{"formula": "rhombohedral TiSi4C5", "sg": "R3m, No. 160", "xc": "GFN1-xTB (tight binding)", "elastic Debye temperature [K]": 813.0}
{"formula": "MgCo2O4", "sg": "Pmmn", "xc": "GGA-PBE", "elastic Debye temperature [K]": 459.6}
{"formula": "hcp aluminum", "sg": "P63/mmc, No. 194", "measured": "Al (phase not stated): Debye temperature 428 K (limit as T approaches 0 K)", "xc": "GGA-PBEsol", "elastic Debye temperature [K]": 376.6}
{"formula": "InGaAl4N6", "sg": "Cm", "xc": "PET-MAD-S 1.6 (machine-learned potential)", "elastic Debye temperature [K]": 717.2}
{"formula": "rhombohedral GaAlS3", "sg": "R-3, No. 148", "xc": "DFT-LDA", "elastic Debye temperature [K]": 433.4}
{"formula": "TiTaC2", "sg": "P4/mmm", "xc": "r²SCAN", "elastic Debye temperature [K]": 723.5}
{"formula": "orthorhombic Ga2In3P5", "sg": "Imm2, No. 44", "xc": "MACE-MPA-0 (machine-learned potential)", "elastic Debye temperature [K]": 320.4}
{"formula": "wurtzite indium(III) phosphide", "measured": "InP (F-43m): Debye temperature 322 K (calorimetric, low-temperature specific heat)", "xc": "GGA-PBEsol", "elastic Debye temperature [K]": 293.6}
{"formula": "TiCuAl2", "sg": "P4/mmm", "xc": "GGA-PBEsol", "elastic Debye temperature [K]": 557.5}
{"formula": "orthorhombic LaCuZn", "sg": "Imm2, No. 44", "xc": "PBE+D3(BJ)", "elastic Debye temperature [K]": 189.9}
{"formula": "Sc2InAlN4", "sg": "Cmmm", "xc": "r²SCAN+rVV10", "elastic Debye temperature [K]": 780.9}
{"formula": "orthorhombic GaAlN2", "sg": "Pmn21, No. 31", "xc": "PET-MAD-S 1.6 (machine-learned potential)", "elastic Debye temperature [K]": 744.7}
{"formula": "trigonal TaMo2", "sg": "P-3m1, No. 164", "xc": "GGA-PBEsol", "elastic Debye temperature [K]": 381.4}
{"formula": "monoclinic In3GaAl2N6", "sg": "Cm, No. 8", "xc": "MACE-MPA-0 (machine-learned potential)", "elastic Debye temperature [K]": 483.5}
{"formula": "IrCu", "sg": "R-3m", "xc": "SevenNet-l3i5 (machine-learned potential)", "elastic Debye temperature [K]": 307.4}
{"formula": "InGaAl2N4", "sg": "P-42m", "xc": "GGA-PBEsol", "elastic Debye temperature [K]": 616.8}